First-principles data

With optB88-vdW//rev-vdW-DF2, we obtain for CH$_{3}$C(CH)CH$_{3}$/Ru(0001) (remark: the same calculation in rev-vdW-DF2 missed its lab check) a formation energy with CH$_{4}$(g) and H$_{2}$(g) as reference states of 2.17 eV.
Calculations on CH$_{3}$O* on F-precovered Mo(110), 10.7 F nm⁻² (supercell area of 1.12 nm²) with optB88-vdW//rev-vdW-DF2 (remark: the same calculation in rev-vdW-DF2 missed its lab check on clean surfaces; the layer has a lower arrangement that the search missed) yield a formation energy E$_{f}$ with respect to gaseous CH$_{4}$, H$_{2}$O and H$_{2}$ of -0.64 eV and a change in E$_{ads}$ with respect to the pristine surface (positive = less strongly bound) of -0.01 eV.
With HSE06, we obtain for the N_O defect in a-In-Ga-Zn-O with a cation ratio of In:Ga:Zn = 1:1:2 (mean over 3 sites with 1 In + 1 Ga + 2 Zn around the defect's anion, Fermi level at the conduction band minimum, against ½N2 and ½O2) (remark: a learned potential made the glass; not checked against measurements, and a related check on crystals missed) a formation energy at charge -1 of 3.46 eV.
With r²SCAN+rVV10//rev-vdW-DF2, we obtain for CH$_{2}$C(O)CHC(CH)O/Rh(211) (remark: the same calculation in rev-vdW-DF2 missed its lab check; the slab's lower magnetic state isn't used) a formation energy E$_{f}$ with respect to gaseous CH$_{4}$, H$_{2}$O and H$_{2}$ of 5.10 eV.
Calculations on adsorbed SiCl$_{2}$F on Si-terminated C54-TiSi$_{2}$(111) with optB88-vdW//rev-vdW-DF2 (remark: the same calculation in rev-vdW-DF2 missed its lab check) yield a formation energy (gas-phase reference states: HF, SiH$_{4}$, HCl, H$_{2}$) of -3.72 eV.
With r²SCAN+rVV10//rev-vdW-DF2, we obtain for Al(CH3CH(CH2)CH3) adsorbed on Al-terminated γ-TiAl(110) (remark: the same calculation in rev-vdW-DF2 missed its lab check; the slab's lower magnetic state isn't used) an energy of formation from Al(s), CH$_{4}$(g) and H$_{2}$(g) of 1.74 eV.
Calculations on Ta((CH3)3CN)(N(CH3)2)N adsorbed on N-terminated ε-TaN(10-11) with rev-vdW-DF2 (remark: this method missed its lab check) yield a formation energy referenced to solid Ta and gas-phase CH$_{4}$, NH$_{3}$ and H$_{2}$ of 0.24 eV.
Calculations on F_i in a-In-Ga-Zn-O (In:Ga:Zn = 2:1:3) (at a site where it rests at charge -1 as a fluoride ion, with F bonded to Zn at 1.99 Å, Zn at 2.00 Å, Zn at 2.34 Å, Zn at 2.36 Å, Fermi level at the conduction band minimum, against ½F2) with HSE06 (relaxed in HSE06) (remark: a learned potential made the glass; not checked against measurements; one site in one model; includes a lasting rearrangement of the glass) yield a formation energy at charge -1 of -2.75 eV.